Simulation summary

PdZn3 (I4/mmm) by DFT-r2SCAN -> shear modulus 45.0 GPa, Young's modulus 121 GPa, Poisson ratio 0.35, density 9.05 g/cm³, hydrostatic bulk modulus 132 GPa, universal anisotropy index 4.4